Calculated properties

| formula | space group | method | Debye temperature derived from elastic moduli [K] |
|---|---|---|---|
| Sn2GeSi | P-6m2 | PBEsol | 284.4 |
| SrGeP2 | I-42d | PBEsol | 232.7 |
| MgTlSbCl6 | P312 | PBEsol | 147.3 |
| NbMoCuAl5 | Pmm2 | PBEsol | 571.4 |
| CSi13 | R3m | PBEsol | 618.1 |
| CaSr3S4 | P4/mmm | LDA | 368.6 |
| Li2GaBS4 | I-4 | PBEsol | 410.5 |
| PtAg5 | Cmmm | PBEsol | 246.6 |
| Sc2HfC2 | Immm | PBEsol | 525.8 |
| YInS2 | R3m | PBEsol | 254.1 |
| Ga3AlP3Sb | Amm2 | GFN1-xTB (tight binding) | 334.1 |
| MgHgS2 | I-42d | PBEsol | 212.6 |
| Ti2TaNi | P4/mmm | HSE06 | 381.0 |
| Sc6BiAs2Se3 | C2/m | HSE06 | 369.8 |
| IrPtGeSi | Pmc2_1 | PBEsol | 348.5 |
| Al2NP | Pmc2_1 | PET-MAD-S 1.6+D3(BJ) (machine-learned potential) | 692.2 |